Simulation summary

Task: estimate the PBEsol on HSE06 geometries result for the complex formed by a Li substitutional on Ga and a Ca substitutional on Ga (Li$_{\mathrm{Ga}}$–Ca$_{\mathrm{Ga}}$) in monoclinic Ga$_{2}$O$_{3}$ (charge -2, spin 1/2, on the Ga site with 4 O at a mean 1.84 Å and the Ga site with 6 O at a mean 2.00 Å, about C1 symmetry, nucleus: Li with 4 O at 1.84 to 1.95 Å, part of the defect, 1.95 Å from the atom with the most spin).
Answer: contact hyperfine coupling to the lithium-7 nucleus -2.66 MHz, lithium-7 axial hyperfine parameter (A∥ − a$_{iso}$)/2 2.40 MHz, ⁷Li quadrupolar coupling constant C$_{Q}$ -0.13 MHz and integrated spin magnetization in the atom's Voronoi volume -0.001 electrons